{"compound": "underdense amorphous InGaZnO₄ of density 5.24 g/cm³", "system": "O atom (bonded to 3 In; 3.46 Å from the defect) at interstitial H (charge -1; as a hydroxyl; nearest metals Zn at 2.5 Å, In at 2.5 Å, In at 2.6 Å, Zn at 2.6 Å and In at 3.6 Å)", "method": "HSE06 on r²SCAN geometries", "remark": "such values missed their lab check; a learned potential made the glass; metals trap two of the electrons, and in HSE06 such forms are almost never as stable as charge +1; includes a lasting rearrangement of the glass", "quadrupole coupling C_Q of ¹⁷O [MHz]": 6.06}